First-principles data

When the aqueous cleavage of the Si-N bond of Si(OPO(OH)2)(OH)2-NHSiH3 (a cluster model of nitride in phosphoric acid) by acid hydrolysis with H3O⁺ (3 further explicit waters, etchant at 1 mol/L, associative path) is calculated with ωB97M-V/SMD//B3LYP-D4 (remark: this method missed its lab check), the ΔE_elec of the product complex vs. separated reactants is -122.0 kJ mol⁻¹.
We ran ωB97M-V/SMD//B3LYP-D4 on HF2⁻-induced splitting of the Si–O bond in the borosilicate glass model Si(OH)3-OB(OH)2 under aqueous conditions (3 further explicit waters, etchant at 1 mol/L, associative path) (remark: this method missed its lab check) and found that its ΔE_elec of the product complex vs. separated reactants is -80.8 kJ mol⁻¹.
When the aqueous oxidation of the Si-H bond of Si(SiH3)2(OH)-H (a cluster model of silicon) by peracetic acid (3 further explicit waters, etchant at 1 mol/L, multistep oxidation) is calculated with ωB97M-V/SMD//B3LYP-D4 (remark: this method missed its lab check), the ΔE_elec of the product complex vs. separated reactants is -489.1 kJ mol⁻¹.
When the aqueous cleavage of the Si-Si bond of Si(OH)3-SiH3 (a cluster model of silicon) by water (1 further explicit water, in pure water, associative path) is calculated with ωB97M-V/SMD//B3LYP-D4 (remark: this method missed its lab check), the ΔE_elec of the product complex vs. separated reactants is -134.0 kJ mol⁻¹.
When the aqueous cleavage of the Al-O bond of [Al(OH)3-OSi(OH)3]⁻ (a cluster model of a silicate of Al) by HF with H3O⁺ (3 further explicit waters, etchant at 1 mol/L, its parts already together, a path on which the metal first binds the new group) is calculated with ωB97M-V/SMD//B3LYP-D4 (remark: this method missed its lab check; includes the metal's uptake of water; the metal may hold too few waters; forms with a further bridge, which can be much lower, were left out), the ΔE_elec of the product complex vs. separated reactants is -139.5 kJ mol⁻¹.
When the aqueous cleavage of the Si-N bond of Si(OH)3-NHSi(OH)3 (a cluster model of silicon nitride) by water (3 further explicit waters, in pure water, associative path) is calculated with ωB97M-V/SMD//B3LYP-D4 (remark: this method missed its lab check), the ΔE_elec of the product complex vs. separated reactants is -89.3 kJ mol⁻¹.
When aqueous-phase Si–N bond breaking by H3PO4 in silicon nitride modeled by the Si(NHSiH3)(NH2)2-NHSiH3 cluster (3 further explicit waters, etchant at 1 mol/L, associative path) is calculated with ωB97M-V/SMD//B3LYP-D4 (remark: this method missed its lab check), the ΔE_elec of the product complex vs. separated reactants is -133.5 kJ mol⁻¹.
We ran ωB97M-V/SMD//B3LYP-D4 on the aqueous cleavage of the Si-O bond of Si(OSi(OH)3)2F-OSi(OH)3 (a cluster model of SiO2) by HF (3 further explicit waters, etchant at 1 mol/L, associative path) (remark: this method missed its lab check) and found that its ΔE_elec of the product complex vs. separated reactants is -51.4 kJ mol⁻¹.